DFT results

Crystal & Symmetry & System & Method & Mean atomic volume [Å3/atom] \\
\hline
rhombohedral Al2ScYN4 & R3m, No. 160 & -2.4% (10-10) biaxial strain & SevenNet-0 (machine-learned potential) & 11 \\
HgZnSSe & P3m1 & - & AM05 & 24 \\
anti-ThCr2Si2-type BiGd2O2 & - & -0.5% axial strain in the [001] direction & HSE06 & 21 \\
hexagonal Lu2CS & P6_3/mmc, No. 194 & - & PBEsol & 17 \\
Mg4AsSe2Cl & I4/mmm & - & PBEsol+D3 & 20 \\
monoclinic Bi2Mg2AsP & C2, No. 5 & - & TPSS & 27 \\
triclinic GaAlZn3CdAu2S8 & P1, No. 1 & - & MACE-MPA-0 (machine-learned potential) & 22 \\
L12 TiAl3 & Pm-3m & +1% biaxial strain in the (001) plane & HSE03 & 16 \\